Computed values

[r²SCAN+rVV10] Cs4CrAgAs3 (space group Pm): calculated direct band gap = 1.06 eV
[r²SCAN] orthorhombic tantalum cobalt boride (Ta3CoB2) (space group Amm2): total magnetic moment per atom = 0.00 μ_B/atom
[DD-r²SCANH with spin-orbit coupling] KNa2Be3Sb3 (space group P-62m): DD-r²SCANH direct–fundamental gap difference E_g,dir − E_g = 0.12 eV
[r²SCAN] cubic osmium chromium germanide (Os2CrGe) (space group Fm-3m): E_f = -0.02 eV/atom
[r²SCAN] hexagonal Li5ON (space group P63/mmc): E_f = -1.07 eV/atom
[HSE] tetragonal AgAuF4 (silver tetrafluoroaurate) (space group P4/mcc): E_f = -1.13 eV/atom
[r²SCAN] orthorhombic lanthanum nickel germanide (LaNiGe) (space group Pnma): total magnetic moment per atom = 0.00 μ_B/atom
[GGA-PBE] orthorhombic Sc-Fe-Sn compound ScFe2Sn2 (space group Pbcm): E_f = -0.14 eV/atom
[r²SCAN] monoclinic Te4O11F2 (space group C2): total magnetic moment per atom = 0.00 μ_B/atom
[r²SCAN] tetragonal potassium barium copper oxide (KBa2CuO4) (space group I4/mmm): ΔE for O2 release = 3.09 eV per molecule, mass loss as O2 in the first decomposition step = 3.6 %
[r²SCAN+rVV10] monoclinic ordered Na0.5Li1.5S (space group P21/m): total magnetic moment per atom = 0.00 μ_B/atom
[r²SCAN+U] orthorhombic magnesium cobalt chromium oxide (MgCoCrO4) (space group Imma): E_f = -2.19 eV/atom